{"formula": "As on Te's site in free-standing monolayer 2H-MoTe2", "xc": "HSE06", "remark": "such sites, shapes and spins missed their lab check", "net spin moment (charge +1) [μB]": 0.0, "distance from the As atom to its nearest neighbour, Mo (charge +1) [Å]": 2.45, "Bader charge of the As atom (charge +1) [e]": -0.28, "net spin moment (charge 0) [μB]": 1, "distance from the As atom to its nearest neighbour, Mo (charge 0) [Å]": 2.48, "Bader charge of the As atom (charge 0) [e]": -0.39}
{"formula": "single-atom F adsorbate on free-standing puckered GeS monolayer", "xc": "HSE06", "remark": "such sites, shapes and spins missed their lab check", "net spin moment (charge +1) [μB]": 0.0, "distance from the F atom to its nearest neighbour, Ge (charge +1) [Å]": 1.72, "height of the F atom above the sheet's outer atomic plane (charge +1) [Å]": 1.01, "Bader charge of the F atom (charge +1) [e]": -0.72, "net spin moment (charge 0) [μB]": 1, "distance from the F atom to its nearest neighbour, Ge (charge 0) [Å]": 1.78}
{"formula": "an O vacancy near the interface of HfO2 on Si(001)", "case": "3.2 Å into the amorphous HfO2 from interface 2, the lower (001) face of Si against HfO2, at a site bonded to 3 Hf", "xc": "HSE06", "remark": "one site in one model", "net spin moment (charge state +2) [μB]": 0.00, "shortest distance across the vacancy, Hf-Hf (charge state +2) [Å]": 3.66}
{"formula": "a Ga vacancy near the interface of Al2O3 on GaN(0001)", "case": "3.4 Å into the GaN from interface 1, the Ga face, (0001), of GaN against Al2O3, at a site bonded to 4 N", "xc": "HSE06", "remark": "one site in one model", "net spin moment (charge state -2) [μB]": 1, "shortest distance across the vacancy, N-N (charge state -2) [Å]": 3.45, "largest Hirshfeld spin of one atom, on N (charge state -2) [μB]": 0.74}
{"formula": "Fe adatom on a freestanding 2H-WSe2 monolayer", "xc": "HSE06", "remark": "such sites, shapes and spins missed their lab check", "net spin moment (charge +1) [μB]": 3, "distance from the Fe atom to its nearest neighbour, Se (charge +1) [Å]": 2.43, "height of the Fe atom above the sheet's outer atomic plane (charge +1) [Å]": 1.45, "Bader charge of the Fe atom (charge +1) [e]": 0.68, "net spin moment (charge 0) [μB]": 4, "distance from the Fe atom to its nearest neighbour, Se (charge 0) [Å]": 2.51}
{"formula": "one extra La atom in amorphous SiC:H containing 42% H", "case": "net charge +3, mean of per-cell minimum-energy sites", "xc": "r2SCAN", "remark": "the glass is a bond-switching model", "net spin moment [μB]": 0}
{"formula": "interstitial H near the interface of Hf0.5Zr0.5O2/SiO2 on Si(001)", "case": "1.0 Å into the Si from interface 1, the upper (001) face of Si against SiO2, bonded to 2 Si at charge +1, bonded to 1 Si at charge -1", "xc": "HSE06", "remark": "one site in one model; its depth differs with its charge", "net spin moment (charge state -1) [μB]": 0.00, "length of the H atom's shortest bond, to Si (charge state -1) [Å]": 1.449, "intrinsic atomic orbital (IAO) charge of the H atom (charge state -1) [e]": -0.18}
{"formula": "•N=Si2 center near the interface of Si3N4 on Si(111)", "case": "within non-crystalline Si3N4, 0.8 Å from interface no. 1", "xc": "HSE06", "remark": "one site in one model", "net spin moment (charge state 0) [μB]": 1, "length of the N atom's shortest bond, to Si (charge state 0) [Å]": 1.664, "intrinsic atomic orbital (IAO) charge of the N atom (charge state 0) [e]": -1.03, "largest Hirshfeld spin of one atom, on N (charge state 0) [μB]": 0.28}